First-principles data

harmonic transition-state theory on optB88-vdW//rev-vdW-DF2 run on reaction chd* → cyclo[CH2CHCHCHCHCH]* + H* on Rh(111) precovered with 11.9 H per nm², 1.01 nm² cell, chd: 1,3-cyclohexadiene (remark: the same calculation in rev-vdW-DF2 missed its lab check on clean surfaces' barriers; any barrier to entering the layer is left out; may be too fast, as any rise to the separated fragments isn't counted) finished: log10 of the unblocked reaction probability per gas-surface encounter at 300 °C (no blocking by the layer) = 0.0
ωB97M-V/SMD//B3LYP-D4 run on the aqueous cleavage of the Si-N bond of Si(CH2SiH3)(OH)2-NHSiH3 (a cluster model of SiCN) by HF with HCl, 3 further explicit waters, etchant at 1 mol/L, its parts already together, associative path (remark: this method missed its lab check; ωB97M-V's Si-N barriers are far below those from measured etch rates) finished: ΔE‡_elec(gas) contribution to ΔG‡ (25 °C) = 22.7 kJ mol⁻¹, ΔΔG‡_solv (continuum model, 25 °C) = 0.3 kJ mol⁻¹, ZPE contribution to ΔG‡ at 25 °C = -2.3 kJ mol⁻¹, ΔH_therm contribution to ΔG‡(25 °C) = -1.3 kJ mol⁻¹, activation entropy term −TΔS‡ at 25 °C = 3.3 kJ mol⁻¹
ωB97X-D3(BJ) run on the reactant complex of the gas-phase protolysis HfI4 + HN(CH3)2 → Hf(N(CH3)2)I3 + HI, singlet finished: Hf-I bond length (bond that breaks during the reaction) = 2.69 Å, Hf-I Mayer bond order (bond broken by the reaction) = 1.13, H-N bond length (bond that breaks during the reaction) = 1.02 Å, H-N Mayer bond order (bond broken by the reaction) = 0.94, Hf-N internuclear distance for the bond formed in going from reactants to products = 2.42 Å, Mayer bond order (MBO) of the Hf–N bond created during the reaction = 0.39
RPBE//rev-vdW-DF2 run on bond cleavage in adsorbed SiHCH3 yielding SiCH3* + H* on the Mo/Si termination of tetragonal MoSi2(110) (remark: no saddle was found on the path; the top lies below the separated reactants or products) finished: peak energy of the proposed reaction pathway with respect to the adsorbed reactant = 0.06 eV
ωB97M-V/C-PCM//B3LYP-D4 run on the aqueous cleavage of the In-O bond of In(OH)2(H2O)-OSn(OH)3 (a cluster model of an oxide of In, Ga, Zn or Sn, such as IGZO or ITO) by F⁻, 3 further explicit waters, etchant at 1 mol/L, a path on which the metal first binds the new group (remark: this method missed its lab check; the metal has fewer neighbors than in many solids, so may react far more easily than its film; the metal may hold too few waters; ωB97M-V's barriers on metals are below measured ones; forms with a further bridge, which can be much lower, were left out) finished: effective activation Gibbs energy at 25 °C (maximum rise above the lowest preceding minimum, reactants included) = 38.7 kJ mol⁻¹, log10 of the per-bond transition state theory rate in s⁻¹ at 25 °C in 1 M etchant = 6.0
r2SCAN+rVV10 run on amorphous SnO2, one Ar atom, at one cell's bottleneck, in a ring of 5 Sn and 5 O atoms, centred 1.63 Å from the nearest atom of the undisturbed glass, closest contact Ar to O 2.40 Å, at the transition state (remark: a learned potential made the glass; bonds of the glass change) finished: Bader charge on Ar = -0.01 e, maximum displacement d_max of any glass atom = 1.95 Å, strain energy of the glass network = 3.23 eV, residual strain energy E_strain after removing the gas = 1.06 eV
DD-PBE0 on r2SCAN+rVV10 geometries run on perovskite SrHfO3 with 1 Mg_Hf and 1 W_Hf substitutions in 8 formula units, most stable configuration found, cell and ions fully relaxed, P-1 symmetry (remark: not checked against measurements) finished: calculated bandgap energy = 4.09 eV
r2SCAN run on rutile GeO2 (P42/mnm), Tc on Ge's site, net spin 3 μB at charge 0 and 2 μB at charge -1 (remark: one charge would lose its carrier to a band; such energies were too low in their lab check) finished: vertical optical transition energy for electron ionization at q = -1 = 0.33 eV, vertical emission energy for radiative hole capture at charge state -1 = 2.17 eV
ωB97M-V/SMD//B3LYP-D4 with 12 explicit outer waters run on the aqueous equilibrium [WO3(OH)]⁻ + C6H5NO2 ⇌ [WO2(C6H4NO2)(OH)2]⁻, ligand, in any protonation state: picolinate (remark: not checked against measurements, and ωB97M-V/SMD's mean absolute error on binding constants is 2.5 log units) finished: log10 equilibrium constant (25 °C) = 4.1, standard Gibbs free energy change for the reaction at 25 °C = -23.6 kJ mol⁻¹
HSE06 run on interstitial H near the Si(111)/Si3N4 interface, host a-Si3N4, depth from interface 1: 0.6 Å, bonded neighbors: 1 N at q = +1, 1 Si at q = -1 (remark: one site in one model; one charge is only metastable; the glass itself may hold the carrier; its depth differs with its charge; this method missed its lab check) finished: thermodynamic transition level ε(+1/-1) relative to the Si valence band maximum = 1.84 eV, (+1/-1) charge transition level below the CBM of Si = -0.72 eV, +1/-1 trap level above the valence band edge of amorphous Si3N4 = 3.34 eV, E_C − E_t (+1/-1, a-Si3N4) = 1.11 eV
LAK on r2SCAN geometries run on ZnO (hexagonal, P63mc) with 2.78% Ce occupancy on the Zn site (1.2×10²¹ cm⁻³), neutral dopant superlattice, lattice fixed at the undoped r2SCAN value, C_s site, without SOC (remark: not checked against measurements; another form is close in energy, and other methods may prefer it) finished: E_V(doped) − E_V(undoped) with the host cores aligned = -0.009 eV, fraction of spectral weight preserved at the valence band edge = 89 %, Ce-projected weight of the valence-band edge = 0.1 %, valence-band-edge spin splitting ΔE_v (minority − majority) = 0.000 eV, shift of the conduction band minimum on doping, referenced to the host atomic cores = 0.057 eV, unfolded spectral weight of the conduction band minimum = 93 %
r2SCAN+rVV10 run on S_O near the interface of monolayer WS2 capped with amorphous HfO2, 3.0 Å into the amorphous HfO2 from interface 1, at a site bonded to 3 Hf, Fermi level at the VBM of monolayer WS2, against orthorhombic S8 and O2 molecules (remark: one site in one model; includes a wider rearrangement of the stack; not converged with the cell's size; not checked against measurements) finished: defect formation energy E_f for q = +4 = 1.78 eV, defect formation energy E_f for q = +3 = 3.17 eV, defect formation energy E_f for q = +2 = 3.11 eV